DFT results

MS-B86bl gives the (010) surface of orthorhombic Ag3Au2 (#71) (d_slab = 8.2 Å) a work function Φ of 4.31 eV. r2SCAN+D3(BJ) gives the (11-20) surface of trigonal AlWN2 (#156) (d_slab = 7.5 Å) a work function Φ of 3.68 eV. r²SCAN gives the (110) surface of orthorhombic CuCo3Nb2 (#40) (d_slab = 8.5 Å) a work function Φ of 4.07 eV. HSE gives the (010) surface of orthorhombic Sn2Zn2La3 (#71) (d_slab = 9.0 Å) a work function Φ of 3.16 eV. r²SCAN predicts that the (100) surface of EuCo2P2 (I4/mmm) (7.6 Å film) has a work function Φ of 4.11 eV. HSE gives the (100) surface of monoclinic Cu5Pd7 (#12) (d_slab = 7.2 Å) (remark: doubtful: the cells may differ in a second way, such as a distortion that only some of them made, so their differences needn't come from the stated change) a work function Φ of 4.81 eV. r²SCAN gives the (001) surface of monoclinic Bi3Sn2Au4 (#12) (d_slab = 8.1 Å) a work function Φ of 4.29 eV. r2SCAN+SOC predicts that S substituting for Te (next to 1 Ge and 2 Sb) in a sheet of GeSbTe3 (8.33% S) (remark: doubtful) has a work function Φ of 5.13 eV. GGA-PBEsol gives the (100) surface of orthorhombic AlWO4 (#65) (d_slab = 12.7 Å) a work function Φ of 7.18 eV. HSE03+SOC predicts that the (110) surface of orthorhombic NiSbAs (#31) (d_slab = 8.9 Å) has a work function Φ of 4.74 eV. GGA-PBEsol predicts that the (100) surface of Co2NiAl5 (I4mm) (9.9 Å film) has a work function Φ of 4.55 eV. HISS+SOC gives the (110) surface of monoclinic VNb5 (#12) (d_slab = 12.2 Å) a work function Φ of 3.55 eV. HISS predicts that the (110) surface of NaCl-type RuH (d_slab = 5.6 Å) (remark: doubtful) has a work function Φ of 4.51 eV. GGA-PBEsol predicts that the (100) surface of monoclinic Au (#12) (d_slab = 8.9 Å) has a work function Φ of 5.25 eV. In the lab, Au (fcc, Fm-3m) shows a work function of 5.22 eV (single crystal, (100) face). GGA-PBEsol predicts that the (11-20) surface of trigonal NiRu (#156) (d_slab = 5.3 Å) has a work function Φ of 4.56 eV. r²SCAN predicts that the (10-10) surface of hexagonal Cu3Ti (#194) (d_slab = 9.2 Å) has a work function Φ of 4.06 eV.